{"compound": "Al₆AsP₅", "space_group": "C222", "method": "MS1", "remark": "doubtful: it includes the strain energy of another functional's geometry", "heat of formation [eV per atom]": -0.75}
{"compound": "Au₂Co₃Ta₂", "space_group": "R-3m", "method": "HSE06 hybrid DFT", "remark": "doubtful: a missing or small moment may come from starting with too little spin, or none", "N(E) within ~0.2 eV of E_F [states/eV per atom]": 0.400}
{"compound": "Sr2CdO3", "space_group": "Immm", "method": "HSE06 hybrid DFT", "a [Å]": 3.529, "b-axis length [Å]": 5.053, "c lattice constant [Å]": 10.51, "density [g/cc]": 5.946, "average distance from each atom to its closest neighbor [Å]": 2.440, "shortest interatomic distance d_min [Å]": 2.412}
{"compound": "InPd₇", "space_group": "Fm-3m", "system": "Hg_In, 1 in 4", "method": "SevenNet-l3i5 (machine-learned potential)", "substitution energy E_sub [eV]": 1.46}
{"compound": "CdZn3S3Te", "space_group": "P3m1", "system": "neutral Zn vacancy (site 3 of 6), 48-atom cell", "method": "HSE12s", "computed energy separation between the highest filled and lowest empty states [eV]": 0.000}
{"compound": "C₅HfTi₄", "space_group": "I4/m", "system": "Sc_Ti, 1 in 12", "method": "r2SCAN meta-GGA", "a [Å]": 6.984, "c lattice constant [Å]": 4.424, "mean distance between the dopant and its 6 nearest neighbours [Å]": 2.263, "volumetric strain based on volume per atom [%]": 1.371}
{"compound": "Au3Cu2", "system": "(001) film, about 13 Å thick ({111} on the underlying tetragonal axes)", "method": "GGA-PBEsol", "work function Φ [eV]": 4.95}
{"compound": "CdRb₂S₄Zn₂", "space_group": "C2/m", "method": "DFT-LDA", "conduction-band effective mass [m_0]": 0.22}
{"compound": "KFeCl₄ (potassium tetrachloroferrate(III))", "space_group": "P2₁/c", "system": "(0 0 1)-oriented surface, 9.7 Å film", "method": "DFT-LDA", "ionization energy [eV]": 7.23}
{"compound": "In₂S₇Sn₃", "space_group": "P2₁/m", "system": "Va_Sn (q = 0) (site 2 of 3), 48-atom cell", "method": "HSE06 hybrid DFT", "avg. 1NN radial relaxation around the defect (+ outward, − inward) [Å]": 0.134, "largest displacement magnitude among host-lattice atoms [Å]": 1.084}
{"compound": "ZrTe₂ (zirconium ditelluride)", "space_group": "C2/m", "system": "Sb_Te, 1 in 24", "method": "r²SCAN+D3(BJ)", "N(E) within ~0.4 eV of E_F [states/eV per atom]": 0.244}
{"compound": "H₆K₃Re", "space_group": "Fm-3m", "system": "(1 1 0)-oriented surface, 9.0 Å film", "method": "PBEsol+SOC", "remark": "doubtful", "net magnetization [μ_B/atom]": 0.10}
{"compound": "Ba2AgZn3In4", "space_group": "P-4m2", "system": "neutral In-on-Zn antisite (5-fold site), 30-atom cell, from the pure elements", "method": "GGA-PBEsol", "formation enthalpy [eV]": -0.26}
{"compound": "FeIr₂Pd", "space_group": "R-3m", "system": "(11-20)-oriented surface, 5.4 Å film", "method": "GGA-PBEsol", "N(E) within ~0.2 eV of E_F [states/eV per atom]": 1.287, "spin polarization near E_F [%]": -2.70, "maximum site-projected spin moment [μB]": 2.772}
{"compound": "La5Ni5Cu2", "space_group": "C2/m", "system": "Sr substituting for La (11-fold site), 1 in 15", "method": "HSE06 hybrid DFT", "substitution energy E_sub [eV]": 0.94}
{"compound": "AgAu₃La₂Si₄", "space_group": "P-4m2", "system": "In_Au (5-fold site), 1 in 12", "method": "SG4", "N(E) within ~0.4 eV of E_F [states/eV per atom]": 0.313}